Computed values

Task: estimate the hybrid DFT (HSE06) result for TlRbCs2Cl4 in I4/mmm (uniaxial strain ∥ [001]: +2%, transverse dimensions constant) (remark: without LO-TO splitting).
Answer: highest Γ-point phonon frequency 124 1/cm

Task: estimate the DFT (r2SCAN) result for In2Ag2Sb in P-3m1.
Answer: atomic volume 24.4 Å³/atom